Formula	Case	Method	Remark	Energy of the overall reaction per atom removed [eV]
HfF4(100) with one added HfF4 unit	reaction Hf* + 4 F* + 2 SiI4(g) → HfF2I2(g) + 2 SiFI3(g) at the added Hf atom (originally bonded to 6 F), 1.52 nm² cell	RPBE//r2SCAN+rVV10	r2SCAN+rVV10 missed its lab check on which materials etch	-0.37